First-principles data

Calculations on neutral Si(i) in β-Si3N4 [P63/m] (28-atom simulation cell) with DFT (r2SCAN) yield a largest shift of a host atom of 0.268 Å.
With DFT (PBEsol), we obtain for neutral Zn(i) in ZnSe [I-4m2] (32-atom supercell at +1.2% (001) epitaxial strain) a largest shift of a host atom of 0.127 Å.
With DFT (PBEsol), we obtain for neutral H(i) in SiGe [P1] (36-atom simulation cell) a largest shift of a host atom of 0.485 Å.
Calculations on neutral O(i) in ScInSi2O7 [C2] (33-atom simulation cell) with DFT (PBEsol) yield a largest shift of a host atom of 0.394 Å.
With PBE+D3(BJ), we obtain for neutral S(i) in 1T-TiS2 (27-atom supercell at +1.5% (0001) epitaxial strain) a largest shift of a host atom of 1.023 Å.
Calculations on a neutral Ga interstitial in Ga3SbAs2 [P3m1] (24-atom cell) with DFT (PBE) yield a largest shift of a host atom of 0.148 Å.
Calculations on a neutral Te interstitial in rock-salt PbTe [Fm-3m] (32-atom cell) with DFT (PBEsol) yield a largest shift of a host atom of 1.308 Å.
Calculations on neutral N(i) in FeNiB2 [C2/m] (24-atom simulation cell) with DFT (PBEsol) yield a largest shift of a host atom of 0.321 Å.
Calculations on a neutral Li interstitial in LiCa4GaAs4 [Cm] (30-atom cell) with DFT (PBE) yield a largest shift of a host atom of 0.567 Å.
With DFT (PBEsol), we obtain for a neutral O vacancy (site 5 of 6) in HfZr3O8 [Pmm2] (24-atom cell) a largest shift of a host atom of 0.100 Å.
With DFT (PBEsol), we obtain for neutral N(i) in In2Ga3AlN6 [Cm] (24-atom simulation cell) a largest shift of a host atom of 0.749 Å.
With DFT (PBEsol), we obtain for neutral Hg(i) in Cs2HgGeCl6 [Amm2] (30-atom simulation cell) a largest shift of a host atom of 1.024 Å.
Calculations on a neutral Cd interstitial in defect chalcopyrite CdIn2Se4 [I-4] (35-atom cell) with DFT (r2SCAN) yield a largest shift of a host atom of 0.296 Å.
Calculations on a neutral Se interstitial in β-InSe [P63/mmc] (under -4.5% of biaxial strain in the (0001) plane, 32-atom cell) with PBE+D3(BJ) yield a largest shift of a host atom of 1.025 Å.
Calculations on a neutral Ge-on-C antisite (site 2 of 2) in Si3C2Ge [P3m1] (24-atom cell) with DFT (PBEsol) yield a largest shift of a host atom of 0.420 Å.
Calculations on neutral Cu(i) in MgPbSeTe [R3m] (28-atom simulation cell) with DFT (PBE) yield a largest shift of a host atom of 0.366 Å.